* (110)-oriented cubic cadmium telluride surface (space group F-43m, No. 216), t_film = 11.6 Å: DFT (PBEsol) mean NN distance 2.767 angstrom, separation of the film's two opposite outermost atomic planes 9.576 angstrom, shortest interatomic distance 2.746 angstrom
* RhPt (space group R-3m), (11-20) surface, 8.3 Å film: DFT (PBE) mean NN distance 2.653 angstrom, separation of the film's two opposite outermost atomic planes 6.775 angstrom, shortest interatomic distance 2.602 angstrom